A Cl atom (in Cl3Hf; bonded to Hf) of the adsorbed product of the step O-H* + HfCl4 → O-HfCl3* + HCl on hydroxylated monoclinic HfO2(-111), with 2.3 terminal OH and 2.3 bridging OH per nm² (coverage 0.76 per nm²) was studied in r²SCAN on r²SCAN+rVV10 geometries (remark: the product may have lower forms), where its Cl Bader charge (ground state) equals -0.64 e, its final-state partial charge on Cl from Bader analysis, including the charge of the core hole equals 0.10 e and its screening electrons gained by the adsorbate with the core hole (Bader count, which overstates charge transfer) equals 0.23.

Within r²SCAN on r²SCAN+rVV10 geometries, a Cl atom (bonded to Al) of gaseous chlorodiethylaluminium (AlEt2Cl) (isolated-molecule calculation) is found to have a Cl Bader charge (ground state) of -0.82 e and a final-state partial charge on Cl from Bader analysis, including the charge of the core hole of 0.02 e.

Within r²SCAN on r²SCAN+rVV10 geometries, a Cl atom (bonded to 2 Zr of the surface) of reacted SiHCl3 (split into Cl2HSi (on O and Zr) and Cl (on Zr)) on bare, unpassivated (-111) surface of the monoclinic polymorph of ZrO2 (surface coverage 0.75 nm⁻²) (remark: other products may be lower) is found to have a Cl Bader charge (ground state) of -0.73 e, a final-state partial charge on Cl from Bader analysis, including the charge of the core hole of 0.00 e and a screening electrons gained by the adsorbate with the core hole (Bader count, which overstates charge transfer) of 0.23.

A Cl atom (in Cl2Hf; bonded to Hf, and to Si of the surface) of reacted HfCl4 (split into Cl2Hf (on N and Si) and 2 × Cl (on Si)) on bare β-Si3N4 (10-10) surface (surface coverage 0.76 nm⁻²) was studied in r²SCAN on r²SCAN+rVV10 geometries (remark: other products may be lower), where its Cl Bader charge (ground state) equals -0.72 e, its final-state partial charge on Cl from Bader analysis, including the charge of the core hole equals -0.01 e and its screening electrons gained by the adsorbate with the core hole (Bader count, which overstates charge transfer) equals 0.29.

A Cl atom (bonded to Zn; accepting an H bond from O; one of 2 alike) of intact adsorbed ZnCl2 on (101) surface of α-cristobalite SiO2 with a single-silanol density of 4.9 nm⁻² (surface coverage 0.61 nm⁻²) was studied in r²SCAN on r²SCAN+rVV10 geometries, where its Cl Bader charge (ground state) equals -0.62 e, its final-state partial charge on Cl from Bader analysis, including the charge of the core hole equals 0.10 e and its screening electrons gained by the adsorbate with the core hole (Bader count, which overstates charge transfer) equals 0.14.

A Cl atom (bonded to Si of the surface) of adsorbed atomic Cl on bare, unpassivated NiSi(010) (space group No. 62, Pnma setting, b shortest) (surface coverage 0.89 nm⁻²) was studied in r²SCAN on r²SCAN+rVV10 geometries (remark: the thin slab distorts; the surface is metastable, as it has a lower form), where its Cl Bader charge (ground state) equals -0.76 e, its final-state partial charge on Cl from Bader analysis, including the charge of the core hole equals -0.08 e and its screening electrons gained by the adsorbate with the core hole (Bader count, which overstates charge transfer) equals 0.32.

A Cl atom (in CH3Cl2Si; bonded to Si, and to Ru of the surface; one of 2 alike) of reacted SiMeCl3 (split into CH3Cl2Si (on Ru) and Cl (on Ru)) on adsorbate-free Ru(0001) (surface coverage 0.99 nm⁻²) was studied in r²SCAN on r²SCAN+rVV10 geometries (remark: other products may be lower), where its Cl Bader charge (ground state) equals -0.68 e, its final-state partial charge on Cl from Bader analysis, including the charge of the core hole equals -0.09 e, its screening electrons gained by the adsorbate with the core hole (Bader count, which overstates charge transfer) equals 0.65 and its spread of initial-state Cl 2p3/2 binding-energy shifts over like sites (maximum minus minimum) equals 0.06 eV.

A Cl atom (bonded to Mo, and to Al of the surface; one of 4 alike) of intact adsorbed MoCl5 on bare NiAl (110) substrate (surface coverage 1.08 nm⁻²) was studied in r²SCAN on r²SCAN+rVV10 geometries (remark: may be in another magnetic state), where its Cl Bader charge (ground state) equals -0.71 e, its final-state partial charge on Cl from Bader analysis, including the charge of the core hole equals -0.09 e and its screening electrons gained by the adsorbate with the core hole (Bader count, which overstates charge transfer) equals 0.58.

Within r²SCAN on r²SCAN+rVV10 geometries, a Cl atom (in Cl3Si; bonded to Si) of the adsorbed product of the step SiCl4 → SiCl3* + Cl* on bare Mo(110) (coverage 0.89 per nm²) (remark: the product may have lower forms; a charge-transfer final state, so the main line may lie higher) is found to have a final-state partial charge on Cl from Bader analysis, including the charge of the core hole of -0.07 e and a screening electrons gained by the adsorbate with the core hole (Bader count, which overstates charge transfer) of 0.71.

A Cl atom (bonded to Al, and to Si of the surface; one of 2 alike) of intact adsorbed AlMeCl2 on bare Si(100) in the p(2×2) buckled-dimer reconstruction (surface coverage 0.85 nm⁻²) was studied in r²SCAN on r²SCAN+rVV10 geometries (remark: at best metastable, as a reacted form is lower), where its Cl Bader charge (ground state) equals -0.79 e, its final-state partial charge on Cl from Bader analysis, including the charge of the core hole equals -0.09 e, its screening electrons gained by the adsorbate with the core hole (Bader count, which overstates charge transfer) equals 0.28 and its spread of initial-state Cl 2p3/2 binding-energy shifts over like sites (maximum minus minimum) equals 0.09 eV.

A Cl atom (bonded to Ti of the surface) of reacted ClF3 (split into Cl (on Ti), 2 × F (on Ti) and HF (with H from the slab, with no bond to the surface)) on (111) face of TiN with a full O adlayer, one-third H-capped, occupying the positions of the missing next N layer (surface coverage 1.08 nm⁻²) was studied in r²SCAN on r²SCAN+rVV10 geometries (remark: an idealized termination; other products may be lower), where its Cl Bader charge (ground state) equals -0.53 e, its final-state partial charge on Cl from Bader analysis, including the charge of the core hole equals 0.06 e and its screening electrons gained by the adsorbate with the core hole (Bader count, which overstates charge transfer) equals 0.47.

A Cl atom (in Cl3Hf; bonded to Hf, and to Sn of the surface; one of 2 alike) of the adsorbed product of the step HfCl4 → HfCl3* + Cl* on clean rutile SnO2(110) (surface coverage 0.78 nm⁻²) was studied in r²SCAN on r²SCAN+rVV10 geometries (remark: the product may have lower forms), where its Cl Bader charge (ground state) equals -0.61 e, its final-state partial charge on Cl from Bader analysis, including the charge of the core hole equals 0.06 e, its screening electrons gained by the adsorbate with the core hole (Bader count, which overstates charge transfer) equals 0.27 and its spread of initial-state Cl 2p3/2 binding-energy shifts over like sites (maximum minus minimum) equals 0.05 eV.

A Cl atom (in ClH2Si; bonded to Si) of the adsorbed product of the step Si-H* + SiH2Cl2 → Si-SiH2Cl* + HCl on Si0.5Ge0.5(100)-(2×1):H with one H per dimer atom (surface coverage 0.82 nm⁻²) was studied in r²SCAN on r²SCAN+rVV10 geometries (remark: one random arrangement of the alloy; the product may have lower forms), where its Cl Bader charge (ground state) equals -0.77 e, its final-state partial charge on Cl from Bader analysis, including the charge of the core hole equals 0.00 e and its screening electrons gained by the adsorbate with the core hole (Bader count, which overstates charge transfer) equals 0.48.

Within r²SCAN on r²SCAN+rVV10 geometries, a Cl atom (bonded to 3 Cu of the surface; one of 2 alike) of reacted SOCl2 (split into OS (on Cu) and 2 × Cl (on Cu)) on adsorbate-free Cu(111) (surface coverage 1.14 nm⁻²) (remark: other products may be lower) is found to have a Cl Bader charge (ground state) of -0.52 e, a final-state partial charge on Cl from Bader analysis, including the charge of the core hole of -0.01 e, a screening electrons gained by the adsorbate with the core hole (Bader count, which overstates charge transfer) of 0.58 and a spread of initial-state Cl 2p3/2 binding-energy shifts over like sites (maximum minus minimum) of 0.06 eV.

Within r²SCAN on r²SCAN+rVV10 geometries, a Cl atom (in Cl4Ta; bonded to Ta) of reacted TaCl5 (split into Cl4Ta (on Ir and O) and Cl (on Ir)) on Ir(111) slab with a p(2×2) array of O adatoms in threefold fcc positions (¼ monolayer) (surface coverage 0.98 nm⁻²) (remark: other products may be lower) is found to have a Cl Bader charge (ground state) of -0.53 e, a final-state partial charge on Cl from Bader analysis, including the charge of the core hole of 0.06 e and a screening electrons gained by the adsorbate with the core hole (Bader count, which overstates charge transfer) of 0.82.

Within r²SCAN, a Cl interstitial in tantalum carbide (TaC) [Fm-3m, cubic] (most stable site, Cl takes a site of C and pushes that atom out, Cl next to 6 C and 6 Ta, host C displaced off the lattice sites) is found to have a net Bader charge of chlorine of -0.83 e and a Cl Bader volume of 14.7 Å3.